Simulation summary

## Zn in place of one Ru atom 0.7 Å below the Ru(10-10) surface
r2SCAN+rVV10 on rescaled rev-vdW-DF2 geometries results
remark: the same calculation in rev-vdW-DF2 missed its lab check on pure metals
substitution energy (Zn taken from solid Zn, Ru returned to solid Ru): -0.54 eV
segregation energy (from the like site 4.6 Å deep, negative if this site is favored): -0.97 eV

## low-cristobalite SiO2(101) carrying 4.9 single silanol (≡Si–OH) sites per nm², etch step (*O)3SnF + HF(g) + H2O(g) → (*O)2SnF2···*OH + H2O(g) (HF adding across the Sn-O back bond, with H2O as the proton's relay; Sn in place of the reacting Si atom), periodic slab with a lateral area of 1.63 nm²
r2SCAN+rVV10 results
zero-point correction to the co-adsorption energy of both molecules before reaction: 0.21 eV
zero-point correction to the reaction energy (from the separated reactants to the separated products): 0.11 eV

## hexagonal gallium nitride, N–Si defect pair (N_i–Si_Ga), charge 0, Cs symmetry, local vibrational mode: the highest of 11
r²SCAN results
share of the mode's kinetic energy (on the defect's N): 0.65
share of the mode's kinetic energy (on an N 1.45 Å from the defect's N): 0.25
share of the mode's kinetic energy (on the defect's Si): 0.09
angle of the motion from the c axis (for the defect's N): 10 degrees

## Ge(100)-(2×1), with one OH and one H on each dimer, and every OH on the same side of the row, reaction O-H* + ZrCl4 → O-ZrCl3* + HCl (first ligand exchange), 1.28 nm² cell
r2SCAN+rVV10 results
remark: not checked against measurements
adsorption energy before reaction (negative if bound): -1.63 eV
reaction energy (from the separated reactants to the separated products): -0.69 eV
reaction energy (from the separated reactants to the adsorbed products, before desorption): -0.85 eV
desorption energy of the gaseous product: 0.16 eV

## NbRh (Pmma, orthorhombic)
r²SCAN results
remark: not checked against measurements; the lattice has imaginary phonons at 295 K in one or more functionals
share of the Fermi surface area (open sheets): 86 %
share of the Fermi surface area (closed electron pockets): 8 %
share of the Fermi surface area (closed hole pockets): 6 %

## gas-phase reaction ZnH(OtBu) → Zn + tBuOH
ωB97M-V//PBE0-D3(BJ) results
remark: not checked against measurements
reaction enthalpy at 298 K: 25.0 kJ/mol
Gibbs energy of reaction at 298 K and 1 bar: -8 kJ/mol
Gibbs energy of reaction at 500 K and 1 bar: -32 kJ/mol
Gibbs energy of reaction at 700 K and 1 bar: -55 kJ/mol

## the aqueous cleavage of the Si-N bond of Si(NH2)3-NHSi(NH2)3 (a cluster model of silicon nitride) by water, 3 further explicit waters, in pure water, associative path
PBE0-D3(BJ)/SMD//B3LYP-D4 results
remark: this method missed its lab check; the change with temperature is unreliable; ωB97M-V's Si-N barriers are far below those from measured etch rates
log10 of the Eyring rate per bond in s⁻¹ (80 °C, in pure water): 1.9
log10 of the Eyring rate per bond in s⁻¹ (160 °C, in pure water): 2.2

## low-density non-crystalline InGaZnO4 (mass density 4.75 g/cm³), O atom (bonded to 2 In and 1 Ga; 3.14 Å from the defect) at an O vacancy holding one H (charge -1; as H on metal; the missing O was bonded to 1 In, 1 Ga and 1 Zn; nearest metals In at 2.0 Å, Zn at 2.0 Å, Ga at 2.0 Å, Ga at 3.0 Å and Zn at 3.7 Å)
r²SCAN results
remark: such values missed their lab check; a learned potential made the glass; it may ionize in a larger cell; metals trap two of the electrons, and in HSE06 such forms are almost never as stable as charge +1
quadrupole coupling C_Q of ¹⁷O: -5.32 MHz
field-gradient asymmetry η: 0.86